Computed values

| crystal | system | theory | remark | result |
|---|---|---|---|---|
| the reactant complex of the gas-phase protolysis BBr3 + PH3 → BBr2PH2 + HBr | singlet | ωB97X-D3(BJ) | - | entropy at 298 K and 1 bar relative to the separated reactants -151.9 J/(mol K); total Hirshfeld charge on the first reactant's atoms -0.41 e |
| reactant adduct in the vapor-phase ligand-exchange step NbH<sub>3</sub>F<sub>2</sub> + AlH<sub>3</sub> → NbH<sub>4</sub>F + AlH<sub>2</sub>F | singlet state | ωB97X-D3(BJ) | - | entropy at 298 K and 1 bar relative to the separated reactants -146.4 J/(mol K); Nb-Al distance (additional bond between the two reactants) 2.80 Å; Nb-Al Mayer bond order (additional bond between the two reactants) 0.52; H-Al distance (additional bond between the two reactants) 1.70 Å; H-Al Mayer bond order (additional bond between the two reactants) 0.45; total Hirshfeld charge on the first reactant's atoms 0.08 e |
| the reactant complex of the gas-phase ligand exchange NiCl2 + SiH(CH3)3 → NiHCl + SiCl(CH3)3 | triplet | ωB97X-D3(BJ) | - | entropy at 298 K and 1 bar relative to the separated reactants -132.0 J/(mol K); Ni-Si distance (additional bond between the two reactants) 2.79 Å; Ni-Si Mayer bond order (additional bond between the two reactants) 0.23; total Hirshfeld charge on the first reactant's atoms -0.21 e; net spin population on the first reactant's atoms 1.91 |
| reactant complex of the gas-phase protolysis SiH(N(CH3)2)(OH)2 + H2O → Si(N(CH3)2)(OH)3 + H2 | singlet state | ωB97X-D3(BJ) | - | entropy at 298 K and 1 bar relative to the separated reactants -134.7 J/(mol K); total Hirshfeld charge on the first reactant's atoms -0.02 e |
| encounter complex of Cu(acac)2 and (CH<sub>3</sub>)<sub>3</sub>CNH<sub>2</sub> prior to gas-phase protonolysis of an acac ligand, forming Cu((CH<sub>3</sub>)<sub>3</sub>CNH)(acac) + Hacac | doublet; Hacac: acetylacetone (enol), acac: acetylacetonate | ωB97X-D3(BJ) | - | entropy at 298 K and 1 bar relative to the separated reactants -167.7 J/(mol K); total Hirshfeld charge on the first reactant's atoms -0.08 e; net spin population on the first reactant's atoms 1.00 |
| pre-reaction complex of the gas-phase protolysis RuCl4 + (CH3)2NNH2 → Ru(CH3N(CH3)NH)Cl3 + HCl | S = 0 | ωB97X-D3(BJ) | a ground state's spin is unsure | entropy at 298 K and 1 bar relative to the separated reactants -187.5 J/(mol K) |
| product adduct in the gas-phase ligand-exchange reaction of AlF<sub>3</sub> with SiH(CH<sub>3</sub>)<sub>3</sub> to give AlHF<sub>2</sub> and SiF(CH<sub>3</sub>)<sub>3</sub> | singlet state | ωB97X-D3(BJ) | - | entropy at 298 K and 1 bar relative to the separated reactants -141.8 J/(mol K); total Hirshfeld charge on the first reactant's atoms -0.21 e |
| reactant complex (RC) for the ligand-exchange reaction WBr5 + TiCl4 → WBr4Cl + TiBrCl3 in the gas phase | S = 1/2 | ωB97X-D3(BJ) | - | entropy at 298 K and 1 bar relative to the separated reactants -157.5 J/(mol K); total Hirshfeld charge on the first reactant's atoms 0.03 e; net spin population on the first reactant's atoms 1.00 |
| reactant complex of the gas-phase abstraction Rh(EtCp)(cod) + H → Rh(cyclo[C(CH2CH2)CHCHCHCH])(cod) + H2 | doublet; cod: 1,5-cyclooctadiene | ωB97X-D3(BJ) | - | entropy at 298 K and 1 bar relative to the separated reactants -83.4 J/(mol K); Rh-H distance (additional bond between the two reactants) 1.56 Å; Rh-H Mayer bond order (additional bond between the two reactants) 0.84; total Hirshfeld charge on the first reactant's atoms 0.09 e; net spin population on the first reactant's atoms 1.00 |
| intermediate in the insertion reaction AlCl3 + GeH2 → Al(GeH2Cl)Cl2 in the gas phase | S = 0, new bonds formed and old bonds not yet broken | ωB97X-D3(BJ) | - | entropy at 298 K and 1 bar relative to the separated reactants -146.6 J/(mol K); total Hirshfeld charge on the first reactant's atoms -0.14 e |
| product complex of the gas-phase ligand exchange SiH(N(CH3)2)3 + Zn(C2H5)2 → Si(CH2CH3)(N(CH3)2)3 + ZnH(C2H5) | singlet state | ωB97X-D3(BJ) | - | entropy at 298 K and 1 bar relative to the separated reactants -213.1 J/(mol K); N-Zn distance (additional bond between the two reactants) 2.36 Å; N-Zn Mayer bond order (additional bond between the two reactants) 0.15; total Hirshfeld charge on the first reactant's atoms 0.06 e |
| the reactant complex of the gas-phase protolysis RhCl3 + CH3SH → Rh(CH3S)Cl2 + HCl | singlet | ωB97X-D3(BJ) | a ground state's spin is unsure | entropy at 298 K and 1 bar relative to the separated reactants -166.0 J/(mol K) |